Computed values

According to r2SCAN, P solute at the (10-12)[1-210] symmetrical tilt grain boundary in hcp Ru (solute at the Ru site with the most free volume, 1 atom per 0.69 nm²) (remark: this method missed its lab check) has an E_seg relative to a substitutional site in bulk Ru (negative if bound) of 0.11 eV.